Crystal, System, Method, Remark, Defect effective U parameter centered on charge state -2 [eV], Defect effective U parameter centered on charge state -3 [eV]
interstitial C near the interface between nitrided SiO2 and the polar faces of 4H-SiC, "0.6 Å into the amorphous SiO2 from interface 2, the C face, (000-1), of 4H-SiC against nitrided SiO2, bonded to 1 C + 3 Si at charge +2, bonded to 1 C + 2 Si at charge -4", DFT-HSE06, one site in one model; includes a wider rearrangement of the stack; its rebonding leaves an atom further out short of a bond; the defect moves or rebonds away from this site; not converged with the cell's size; this method missed its lab check, -0.59, 1.04